Computed values

- the reaction MoOCl3* → MoCl3* + O* on Mo(110) precovered with 3.6 C2H5 per nm², 1.12 nm² cell: harmonic transition-state theory on rev-vdW-DF2 (remark: this method missed its lab check on clean surfaces' barriers; the layer rearranges into a higher form than its reference, and a lower one may exist; only an estimate, as no saddle converged; may be too fast, as any rise to the separated fragments isn't counted) log10 of the reaction probability per collision from the gas (300 °C, if the layer doesn't block it) 0.0